| crystal | case | theory | remark | shortest O–Ru bond length between adsorbate and surface [Å] |
|---|---|---|---|---|
| O adatom on the Ru(10-15) surface with an initial O areal density of 11.8 nm⁻² | 1.35 nm² surface supercell | rev-vdW-DF2 | the layer rearranges into a higher form than its reference, and a lower one may exist; the search may have missed a lower arrangement of the layer | 2.03 |